| formula | space group | method | result |
|---|---|---|---|
| LuB$_{12}$ | No. 225 | r²SCAN | formation energy -0.3 eV per atom |
| GaSeCl | No. 58 | HSE | computed least direct gap 3.73 eV |
| LiMg2Ta3O10 | Amm2 | HSE | computed least direct gap 4.92 eV; density 6.45 g/cm³; energy above competing phases 14 meV/atom |
| KNa$_2$PO$_4$ | No. 31 | r²SCAN+rVV10 | lowest optical vibration at Γ 65 cm⁻¹; highest vibration at Γ, with the longitudinal shift 1092 cm⁻¹ |